the reaction CH3OH* → CH3* + OH* on Ru(0001) precovered with 2.9 CH2CHCH2 per nm², 1.02 nm² cell; r2SCAN+rVV10//rev-vdW-DF2 (remark: the same calculation in rev-vdW-DF2 missed its lab check on clean surfaces' barriers; the program warned about an electronic state; a lower path, on which other bonds change too, may exist; it binds differently on the clean surface); energy of the transition state less that on the clean surface, both relative to the gas 0.00 eV
4H-SiC(0001), with one OH on each top Si atom, reaction O-H* + ZnEt2 → O-ZnEt* + C2H6 (first ligand exchange), periodic cell with a 0.98 nm² cross section; HSE06-D3(BJ)//r2SCAN+rVV10 (remark: on the hexagonally stacked one of this polytype's two terraces); lowest unoccupied level of the slab (after the step, with any gaseous product gone, relative to vacuum) -3.16 eV
atomic O on the Si-terminated ZrSi2(021) surface, axes c < a < b, the most weakly bound atom of an adsorbed layer of 9.8 O atoms/nm² (6 per cell), with the others left on the surface, most stable site; rev-vdW-DF2; largest displacement of a host atom (in the cell, from all its O atoms together) 0.97 Å; strain energy of the host lattice (in the cell, from all its O atoms together) 2.24 eV
P_1 on clean AlN(101̄0); transition-state theory on r2SCAN+rVV10 (remark: this method missed its lab check on barriers; the search for paths was incomplete; relaxed in another spin state, of nearly the same energy; assumes that the spin changes freely along the path); rate per path of hopping in the second easiest direction (25 °C) 2.5e-22 s⁻¹; rate per path of hopping in the second easiest direction (100 °C) 2.6e-15 s⁻¹; rate per path of hopping in the second easiest direction (250 °C) 2.7e-07 s⁻¹; rate per path of hopping in the second easiest direction (400 °C) 0.0074 s⁻¹
α-cristobalite SiO2(101) with 4.9 single silanols per nm², band of the bend of OH bonded to Si (mixed with the Si-O stretch of OH bonded to Si; motion of the slab's own bonds; one mode per cell) at the reacting site before the step O-H* + Ir(MeCp)(chd) → O-Ir(chd)* + MeCpH (chd = 1,3-cyclohexadiene), 1.6 nm² cell; rev-vdW-DF2 (remark: such values missed their lab check in r2SCAN+rVV10); harmonic wavenumber 975 cm-1
missing O atom near the interface of amorphous Al₂O₃ with amorphous SiO₂, 0.5 Å deep in a-SiO₂, measured from interface 1; HSE06 (remark: one site in one model; includes a wider rearrangement of the stack; this method missed its lab check); transition level above valence band of amorphous Al2O3 (+2/0) 2.48 eV
amorphous In-Ga oxide (In:Ga = 2:1), In atom (bonded to 7 O; to 6 O without the defect; 3.64 Å from the defect) at interstitial H (charge -1; as a hydroxyl; nearest metals In at 2.5 Å, In at 2.7 Å, In at 2.7 Å, In at 2.7 Å and In at 2.8 Å); r²SCAN (remark: such values missed their lab check, which had only other elements; a learned potential made the glass; metals trap two of the electrons, and in HSE06 such forms are almost never as stable as charge +1; includes a lasting rearrangement of the glass; the sign means little, as η is near 1); quadrupole coupling C_Q of ¹¹⁵In -159 MHz; field-gradient asymmetry η 0.91
stepped Ni(100) surface with a single Co adatom at a close-packed step; transition-state theory on r2SCAN+rVV10 with RPBE's prefactor (remark: this method missed its lab check on barriers); rate per path of hopping on the terrace (25 °C) 1.2 s⁻¹; rate per path of hopping on the terrace (100 °C) 410 s⁻¹; rate per path of hopping on the terrace (250 °C) 310000 s⁻¹; rate per path of hopping on the terrace (400 °C) 1.2e+07 s⁻¹
Mg-doped AlAs (F-43m, 6.8×10²⁰ cm⁻³, 3.12% of Al sites substituted), neutral dopants on a regular lattice, r2SCAN cell of the dopant-free crystal, SOC off; TASK on r2SCAN geometries (remark: the same calculation in HSE06 missed its lab check); computed change in the band gap on doping (between the host-like band edges) -0.025 eV
O-site Cl in amorphous Ga-Zn mixed oxide ([Ga]:[Zn] = 1:5), O site, pre-defect bonds 1.80/1.82 Å to Ga and 1.96 Å to Zn, E_F = E_C, vs. ½Cl₂ and ½O₂; HSE06 (remark: a learned potential made the glass; not checked against measurements; one site in one model; includes a lasting rearrangement of the glass); formation energy (charge +1) 1.76 eV
θ-Al₂O₃ (C2/m), N-for-O substitution, O site in a shell of 3 Al, mean radius 1.83 Å, charge states +2 and +1 with net moments of 1 μB and 0 μB respectively, the +1 state being metastable; r²SCAN (remark: such energies were too low in their lab check); vertical emission energy if radiative (electron capture at charge +2) 3.06 eV; vertical photoionization energy (hole release from charge +2) 2.51 eV
m-HfO₂, In-for-Hf substitution neighboring a Sn-for-Hf substitution, charge 0, spin 1/2, about C1 symmetry, nucleus: Hf with 7 O at 2.03 to 2.21 Å, 2.14 Å from the atom with the most spin; PBEsol on HSE06 geometries (remark: a lower, rearranged state exists); net spin on the atom (in its Voronoi cell) -0.010 electrons